Calculated properties

| compound | system | theory | remark | binding energy E_b of the nitrogen 1s level with respect to the vacuum level of the surface without adsorbates (calibrated to one measured line) [eV] | N 1s binding energy shift relative to the substrate peak [eV] |
|---|---|---|---|---|---|
| β-Si3N4(0001) surface with 6.0 NH2 and 6.0 NH groups per nm² | N atom (in a molecule with no bond to the surface; bonded to 2 N; accepting an H bond from N) of intact adsorbed benzotriazole, surface concentration Γ = 0.67 nm⁻² | HSE06 ΔSCF on r2SCAN+rVV10 geometries | its lab check passed, but had no case like this | 404.61 | 4.18 |
| pristine GaN(10-10) | N atom (bonded to 2 C and Ti, and to Ga of the surface; one of 2 alike) of intact adsorbed Ti(NMe2)4, surface concentration Γ = 1.01 nm⁻² | PBEsol ΔSCF on r2SCAN+rVV10 geometries | its lab check passed, but had no case like this; partly dissociated, with a bond stretched by over 18% | 403.69 | 1.61 |